MgMn$_{2}$SnO$_{6}$ in R3, #146, substitutional S on the O site (site 1 of 2), 1/24 substitution | PBEsol | net spin magnetisation per cell 32 μB | max. atomic spin moment m$_{s}$ 3.697 μB